* LaCo5 [Cmmm]: r2SCAN + spin-orbit coupling spin magnetization μ₀M 1.04 T; vs measured: LaCo5 (CaCu5 type, P6/mmm): saturation magnetisation 0.909 T
* Br4F2OsRb2 [C2/m], Mössbauer hyperfine parameters of 189Os: r2SCAN+rVV10 osmium isomer shift δ_IS (rel. to Ir-189 source) 0.94 mm/s
* Y4CSe3 [I4/mmm]: r2SCAN meta-GGA volume per atom 22.4 Å³ per atom
* MgYZn2 [P63/mmc]: r2SCAN meta-GGA DOS at E_F 0.27 per eV per atom